DFT results

Task: estimate the TM result for In3 Zr1 [I4/mmm].
Answer: near-Fermi-level density of states (DOS, window half-width ≈ 0.4 eV) 0.309 states/eV per atom

Task: estimate the HSE06+D3(BJ) result for ZrSnS2TeSe [Pm] (2 + 2 superlattice).
Answer: calculated band gap 0.00 eV

Q: What does PET-OMat-S (machine-learned potential) give for ordered Cs0.5Rb0.5ZnSb0.5P0.5 [P3m1] (m/n superlattice, m = 1, n = 1)?
A: The bulk modulus B is 27 GPa.

Task: estimate the DFT-r2SCAN result for ordered Ag2SiTe0.5S0.5Se2 [Cm] (m/n superlattice, m = 1, n = 1).
Answer: atomic volume 24.8 Å3/atom

Q: What does PBEsol+DMFT give for Co1 Ni1 Pt1 [P-6m2]?
A: The largest long-lived d-shell local moment in the paramagnetic state is 1.443 μ_B, the largest equal-time local magnetic moment of any d shell is 1.835 μ_B and the mass enhancement m*/m is 2.824.

Task: estimate the DFT-HSE06 result for ordered GeHf0.5Zr0.5O3 [Pm] (m/n superlattice, m = 1, n = 1).
Answer: calculated density 6.012 g cm⁻³, avg. NN distance rNN 1.975 Å, cell parameter a 4.133 Å, b-axis lattice constant 5.780 Å, unit-cell edge length c 5.911 Å and cell angle beta (conventional cell) 91.77 deg

Task: estimate the DFT-PBEsol result for YScN2 [P4/mmm] (1 + 1 superlattice).
Answer: bulk modulus B 186 GPa

Task: estimate the SevenNet-0 (machine-learned potential) result for TaPdPtNi [P4/mmm] (2 + 2 superlattice).
Answer: atomic volume 14.7 Å3/atom

Q: What does HSE03+SOC give for Au1 Cu2 Pd1 Sn2 [I4mm] (m/n superlattice, m = 1, n = 1)?
A: The calculated band gap is 0.00 eV.

Q: What does DFT-HSE06 give for Au1 Mg1 Y2 [Fm-3m] (remark: doubtful: it includes the strain energy of another functional's geometry)?
A: The formation energy from the elements is -0.47 eV atom⁻¹.

Task: estimate the DFT-r2SCAN result for Sr2AgPdAu8 [P-6m2] (2 + 2 superlattice) (remark: doubtful: differences from other cells or methods may come from unequal k-meshes, smearings or other settings).
Answer: cell parameter a 5.606 Å, unit-cell edge length c 18.52 Å, average distance from Pd to its 6 nearest neighbors 2.802 Å and average distance from Ag to its 6 nearest neighbors 2.838 Å

Task: estimate the N12-SX result for Au1 C4 Cu1 Rb2 [P4/mmm] (m/n superlattice, m = 2, n = 2).
Answer: photon energy at which the absorption coefficient reaches 10 μm⁻¹ 3.111 eV, spectral reflectance at 589 nm 11.86 %, refractive index at a wavelength of 589 nm 2.051, extinction coefficient k at 589 nm 0.000, refractive index at a wavelength of 193 nm 1.269 and extinction coefficient k at 193 nm 0.560

Task: estimate the DFT (LDA) result for Ag1 As2 In3 Se2 [P-4m2] (remark: doubtful: it includes the strain energy of another functional's geometry).
Answer: formation energy from the elements -0.26 eV atom⁻¹

Task: estimate the DFT-HSE06 result for Ge2 O8 Sn1 Zr1 [Cmmm] (m/n superlattice, m = 2, n = 2).
Answer: calculated density 6.164 g cm⁻³, avg. NN distance rNN 1.924 Å, cell parameter a 6.472 Å, b-axis lattice constant 6.604 Å, unit-cell edge length c 12.18 Å and average distance from Sn to its 6 nearest neighbors 2.050 Å

Task: estimate the DFT (LDA) result for Ba1 Ga1 Ge1 Pt1 Sn1 [Aem2] (m/n superlattice, m = 1, n = 1).
Answer: near-Fermi-level density of states (DOS, window half-width ≈ 0.4 eV) 0.365 states/eV per atom

Q: What does DFT-r2SCAN give for LaCeCu2Si2 [P-6m2] (2 + 2 superlattice)?
A: The calculated band gap is 0.00 eV.

Task: estimate the DFT (LDA) result for Ag1 Co2 Sn1 [P4/mmm].
Answer: formation energy from the elements 0.19 eV atom⁻¹

Q: What does DFT-r2SCAN give for PbHfO3 (lead hafnium oxide) [Amm2]?
A: The cell parameter a is 4.109 Å, the b-axis lattice constant is 5.827 Å, the unit-cell edge length c is 5.923 Å, the calculated density is 10.16 g cm⁻³, the avg. NN distance rNN is 2.101 Å and the average distance from Hf to its 6 nearest neighbors is 2.080 Å.

Task: estimate the PET-OMat-S (machine-learned potential) result for In1 Ru2 Ta1 [Fm-3m].
Answer: formation energy from the elements -0.30 eV atom⁻¹

Task: estimate the DFT-HSE06 result for ordered Al0.5In0.5Se [Pmmn] (m/n superlattice, m = 2, n = 2).
Answer: hole conductivity effective mass (directional harmonic mean) 0.205 m_0

Q: What does DFT-r2SCAN give for K2BiSbS2Te2 [Pm] (1 + 1 superlattice) (remark: doubtful: it includes the strain energy of another functional's geometry)?
A: The formation energy from the elements is -0.74 eV atom⁻¹.

Task: estimate the HISS result for Hf1 In1 Mg1 Zr1 [Pmmm] (m/n superlattice, m = 2, n = 2).
Answer: atomic volume 21.6 Å3/atom

Task: estimate the DFT-r2SCAN result for ordered Ba0.25Sr0.5Ca0.25Ir [Pm] (m/n superlattice, m = 2, n = 2).
Answer: near-Fermi-level density of states (DOS, window half-width ≈ 0.4 eV) 0.493 states/eV per atom

Q: What does DFT-PBEsol give for B2 Co1 Pd1 [Pmc21] (m/n superlattice, m = 1, n = 1)?
A: The bulk modulus B is 261 GPa.

Q: What does DFT-r2SCAN give for Zr3AlB [Pm-3m]?
A: The calculated band gap is 0.00 eV.

Q: What does DFT-PBEsol give for Co4Al3Si [P4/mmm]?
A: The calculated density is 6.481 g cm⁻³, the avg. NN distance rNN is 2.405 Å, the cell parameter a is 2.795 Å, the unit-cell edge length c is 11.31 Å and the average distance from Co to its 8 nearest neighbors is 2.431 Å.

Q: What does DFT-PBEsol give for B1 C1 Ni4 [P-6m2] (m/n superlattice, m = 1, n = 1)?
A: The atomic volume is 9.0 Å3/atom.

Task: estimate the PET-MAD-S 1.6 (machine-learned potential) result for Ru2 Ta5 V5 [Pmmm] (m/n superlattice, m = 1, n = 1).
Answer: formation energy from the elements -0.16 eV atom⁻¹

Q: What does DFT-PBEsol give for Al4 As1 N2 P1 [Amm2]?
A: The spectral reflectance at 589 nm is 22.22 %, the refractive index at a wavelength of 589 nm is 2.742, the extinction coefficient k at 589 nm is 0.315, the refractive index at a wavelength of 193 nm is 2.244 and the extinction coefficient k at 193 nm is 2.437.

Task: estimate the DFT-PBEsol result for Si1 Ti3 [Pmmn].
Answer: atomic volume 15.1 Å3/atom

Q: What does MACE-MPA-0 (machine-learned potential) give for ordered InSb0.5As0.5 [P4/mmm] (m/n superlattice, m = 3, n = 3)?
A: The VRH shear modulus G is 20.74 GPa, the Young's modulus (Voigt–Reuss–Hill average) is 54.86 GPa, the Voigt-Reuss-Hill Poisson ratio ν_VRH is 0.323, the aggregate compressional wave velocity VP is 3.418 km s⁻¹, the vt (polycrystal) is 1.750 km s⁻¹ and the θD from the mean sound velocity is 196.7 K.

Q: What does r²SCAN+SOC give for Ta1 Zn3 [P-6m2]?
A: The atomic volume is 15.5 Å3/atom.